First-principles data

With PBEsol on HSE06 geometries, we obtain for a nearest-neighbor Li_Al–Si_Al pair in w-AlN (charge 0, spin 1/2, about C1 symmetry, nucleus: Al with 4 N at 1.87 to 1.91 Å, 1.89 Å from the atom with the most spin, the lower in isotropic coupling's size of 2 such) (remark: the isotropic part lacks core polarization) an a_iso(²⁷Al) of -19.3 MHz and a ²⁷Al dipolar hyperfine coupling b (A∥ = a_iso + 2b) of 0.64 MHz.